Simulation summary

TlInN2 (Cm), +3% shear strain between [001] and [010] by DFT (PBEsol) => mean NN distance 2.172 Å, shortest N–neighbor distance in the first coordination shell 2.148 Å, longest center-to-vertex distance in the N coordination polyhedron 2.245 Å
Bi1 Pd4 Si1 Y4 (No. 83) by WC (remark: doubtful: it includes the strain energy of another functional's geometry) => ΔE$_f$ -0.86 eV per atom
CrNbO$_4$ (chromium niobate) (No. 119), biaxially strained by +3% in the (001) plane by r2SCAN meta-GGA (remark: doubtful) => strain energy 26.04 meV per atom
BaHfInGe2 (Cmmm) by DFT (PBEsol) => density of states within about 0.2 eV of the Fermi energy 0.387 states/eV per atom
Pb4SSeTe2 (Pm) by rVV10 => ΔE$_f$ -0.47 eV per atom
C1 O8 Si1 Sn2 (No. 5), biaxially strained by +2% in the (100) plane by HSE06@PBE => theoretical E$_g$ 4.18 eV
C7 Si6 Sn1 (No. 160), biaxially strained by +1% in the (11-20) plane by MACE-MPA-0 (machine-learned potential) => strain energy 3.218 meV per atom, half-trace of the in-plane stress tensor (compression negative) 4.497 GPa
Cu3 Pd3 Sn2 (No. 166), at the lattice parameters of Ni$_3$Cu$_3$Sn$_2$ by DFT (PBE) => density of states within about 0.2 eV of the Fermi energy 0.319 states/eV per atom